According to r2SCAN+rVV10, a single Cu adatom on Cu(111) with a 3:1 Cu:Ge mixed surface layer (remark: the added element's arrangement is assumed) has a shortest distance to an Cu atom at the most stable adsorption site of 2.36 Å, an adsorption height at the most stable site, measured from the clean surface's topmost atom of 1.65 Å, a Bader charge at the lowest-energy site of 0.08 e and an absolute value of the Hirshfeld-projected spin moment on the adatom, most stable site of 0.00 μ_B.